DFT results

amorphous SiO₂ surface with 4.1 OH groups per nm², band of the symmetric C-H stretch of CH3 bonded to Si (2 modes per cell) at the reacting site after the step O-H* + SiMe3(NEt2) → O-SiMe2(NEt2)* + CH4, 1.5 nm² cell
functional: rev-vdW-DF2
remark: one small patch, and a learned potential made the glass; the product may have lower forms
average length of the stretching bonds: 1.102 Å

silicon (111) surface terminated with one OH group per outermost atom, band of the symmetric Mo-O stretch of O bonded to Mo (one mode per cell) at the reacting site after the step O-H* + MoO2Cl2 → O-MoO2Cl* + HCl, 1.2 nm² cell
functional: rev-vdW-DF2
remark: an idealized termination; the product may have lower forms
average length of the stretching bonds: 1.711 Å

4H-SiC(0001), with one OH on each top Si atom, band of the Si-O stretch of OH bonded to Si (the higher in wavenumber of 2 such; one mode per cell) at the reacting site before the step O-H* + MoO2Cl2 → O-MoO2Cl* + HCl, 1.0 nm² cell
functional: GGA-PBEsol
remark: an idealized termination
average length of the stretching bonds: 1.665 Å

bare AlN(101̄0), band of the antisymmetric C-H stretch of CH3 bonded to N (mixed with the C-H stretch of CH3 bonded to N; the 3rd highest in wavenumber of 3 such; 2 modes per cell) at the reacting site after the step Hf(NMe2)4 → Hf(NMe2)3* + NMe2*, 0.9 nm² cell
functional: r2SCAN+rVV10
remark: the product may have lower forms
average length of the stretching bonds: 1.103 Å
Cartesian harmonic force constant k coupling the two atoms along their bond: 26.8 eV/Å²
contribution of the assigned motion to the band: 75 %

clean wurtzite ZnO(101̄0), band of the symmetric Mo-O stretch of O bonded to Mo and three Zn (mixed with the Zn-O stretch of O bonded to Mo and three Zn; one mode per cell) at the reacting site after the step MoO2Cl2 → MoO2Cl* + Cl*, 1.3 nm² cell
functional: r2SCAN+rVV10
remark: the product may have lower forms
average length of the stretching bonds: 1.983 Å
Cartesian harmonic force constant k coupling the two atoms along their bond: 9.4 eV/Å²
contribution of the assigned motion to the band: 57 %

uncovered (0001) face of ruthenium, band of the Ru-F stretch of F bonded to Ru and W (mixed with the skeletal bend at W bonded to five F and three Ru; one mode per cell) at the reacting site after the step WF6 → WF5* + F*, 1.0 nm² cell
functional: r2SCAN+rVV10
remark: the product may have lower forms
average length of the stretching bonds: 2.255 Å
Cartesian harmonic force constant k coupling the two atoms along their bond: 2.2 eV/Å²
contribution of the assigned motion to the band: 71 %

amorphous InGaZnO₄ surface with 6.9 OH groups per nm², band of the Ga-O stretch of O bonded to Ga and Si (one mode per cell) at the reacting site before the step O-H* + O-SiH2(NEt2)* → (O)2SiH2* + HNEt2 (earlier: SiH2(NEt2)2 binds at O-H and loses NEt2 as HNEt2), 1.2 nm² cell
functional: r2SCAN+rVV10
remark: one small patch, and a learned potential made the glass
average length of the stretching bonds: 1.807 Å
Cartesian harmonic force constant k coupling the two atoms along their bond: 16.6 eV/Å²
contribution of the assigned motion to the band: 59 %

aminated m-HfO₂(001) carrying 3.8 μ2-NH₂ and 3.8 μ2-OH per nm², band of the Hf-O stretch of O bonded to Hf and Mo (mixed with the skeletal bend at Mo bonded to Cl, N and four O; the lower in wavenumber of 2 such; one mode per cell) at the reacting site after the step N-H* + MoO2Cl2 → N-MoO2Cl* + HCl, 1.1 nm² cell
functional: r2SCAN+rVV10
remark: the product may have lower forms
average length of the stretching bonds: 2.203 Å
Cartesian harmonic force constant k coupling the two atoms along their bond: 2.0 eV/Å²

amorphous Si₃N₄ with surface NH₂ (4.3 nm⁻²) and NH (4.3 nm⁻²), band of the antisymmetric Si-N stretch of N bonded to Hf and three Si (the higher in wavenumber of 2 such; 2 modes per cell) at the reacting site after the step N-H* + HfCl4 → N-HfCl3* + HCl, 1.2 nm² cell
functional: r2SCAN+rVV10
remark: one small patch, and a learned potential made the glass; the product may have lower forms
average length of the stretching bonds: 1.777 Å
Cartesian harmonic force constant k coupling the two atoms along their bond: 12.0 eV/Å²
contribution of the assigned motion to the band: 46 %

uncovered (110) face of molybdenum, band of the antisymmetric C-H stretch of CH3 bonded to C (one mode per cell) at the reacting site before the step Et* → CH2=CH2* + H* (earlier: Et is adsorbed alone), 1.1 nm² cell
functional: GGA-PBEsol
average length of the stretching bonds: 1.101 Å

bare Rh(111), band of the symmetric Rh-O stretch of O bonded to three Rh (2 modes per cell) at the reacting site after the step O2 → O* + O* (O2 dissociates at its O-O bond), 1.0 nm² cell
functional: r2SCAN+rVV10
remark: the product may have lower forms
average length of the stretching bonds: 1.980 Å
Cartesian harmonic force constant k coupling the two atoms along their bond: 8.8 eV/Å²

Ge(100)-(2×1), with one SH and one H on each dimer, and every SH on the same side of the row, band of the Ge-H stretch of GeH bonded to three Ge (one mode per cell) at the reacting site before the step S-H* + MoO2Cl2 → S-MoO2Cl* + HCl, 1.3 nm² cell
functional: GGA-PBEsol
average length of the stretching bonds: 1.549 Å